ScMnCoSi2 (space group No. 119) by r²SCAN → mean Bader basin volume (Sc) 10.9 Å³, mean Bader basin volume (Mn) 12.1 Å³, mean Bader basin volume (Co) 13.8 Å³, mean Bader basin volume (Si) 17.2 Å³
Ta4Mo3Cr (space group No. 123) by r²SCAN → mean Bader basin volume (Ta) 15.7 Å³, mean Bader basin volume (Mo) 17.6 Å³, mean Bader basin volume (Cr) 13.9 Å³
ZrV2B6 (space group P6/mmm) by r²SCAN → mean Bader basin volume (Zr) 10.7 Å³, mean Bader basin volume (V) 8.9 Å³, mean Bader basin volume (B) 8.4 Å³
C5A3 (Ca5Al6O14) by r²SCAN → mean Bader basin volume (Ca) 12.1 Å³, mean Bader basin volume (Al) 3.5 Å³, mean Bader basin volume (O) 16.9 Å³
CsLiAc2Se4 (space group Cmcm) by r²SCAN+rVV10 → mean Bader basin volume (Cs) 39.2 Å³, mean Bader basin volume (Li) 3.8 Å³, mean Bader basin volume (Ac) 26.3 Å³, mean Bader basin volume (Se) 42.8 Å³
Ni3Sn2Se2 (space group No. 166) by r²SCAN → mean Bader basin volume (Ni) 12.6 Å³, mean Bader basin volume (Sn) 20.5 Å³, mean Bader basin volume (Se) 21.4 Å³
TaNiZn (space group Pmma) by r²SCAN → mean Bader basin volume (Ta) 14.6 Å³, mean Bader basin volume (Ni) 12.9 Å³, mean Bader basin volume (Zn) 14.2 Å³
Ba3Pd3Sn (space group Cmcm) by r²SCAN → mean Bader basin volume (Ba) 29.0 Å³, mean Bader basin volume (Pd) 28.2 Å³, mean Bader basin volume (Sn) 32.2 Å³